First-principles data

formula & space group & case & functional & remark & electron affinity [eV] \\
\hline
InAlAsSb & R3m & (11-20) surface, 8.8 Å film & hybrid DFT (HSE06) & - & 3.78 \\
c-boron monophosphide & - & (110)-oriented surface, 6.4 Å film & DFT (PBE) & - & 5.13 \\
Cd$_2$Be$_2$S$_3$Te & No. 156 & (11-20)-oriented surface, 5.9 Å film & DFT (PBE) & - & 3.74 \\
ordered GeS$_{0.5}$Se$_{0.5}$ & No. 11 & sheet, 1 layer & PBE0@PBE & - & 2.80 \\
ordered Ge$_{0.5}$Si$_{0.5}$O$_2$ & No. 65 & (010)-oriented surface, 15.3 Å film & PBE+D3 & - & 5.36 \\
ZrTiN$_2$O & No. 9 & (010)-oriented surface, 10.8 Å film & DFT (PBE) & - & 4.11 \\
fluorite-type strontium dichloride & - & (110)-oriented surface, 7.3 Å film & HSE06@PBE & - & 1.37 \\
α-quartz germanium(IV) oxide & No. 154 & (0001)-oriented surface, 7.6 Å film & DFT (LDA) & - & 5.85 \\
SrAlGeH & No. 156 & (11-20)-oriented surface, 4.2 Å film & optB88-vdW & - & 3.35 \\
Ga2TeSe & P3m1 & sheet, 1 layer & PBE+D3(BJ) & doubtful & 4.17 \\
Cd$_4$S$_2$SeTe & No. 8 & (010)-oriented surface, 10.7 Å film & DFT (r2SCAN) & - & 4.09 \\
ordered SnSe$_{1.25}$S$_{0.75}$ & No. 8 & sheet, 3 layers & r2SCAN+D3(BJ)-ATM & doubtful & 5.25 \\